## α-Sn (space group Fd-3m), +1% biaxial strain in the (111) plane, other dimensions held
RPBE results
DOS within ~0.2 eV of E<sub>F</sub>: 0.047 states/eV per atom